formula & space group & method & result \\
\hline
Ca3BiRu4O14 & R-3m & r2SCAN & energy above the convex hull 0.0 meV per atom; E$_{coh}$ per atom 5.18 eV/atom; D$_{calc}$ 6.02 g/cm^3; formation energy with SOC -1.819 eV/atom \\
orthorhombic AuP$_{2}$ & Cmmm & r2SCAN & theoretical bandgap 0.00 eV \\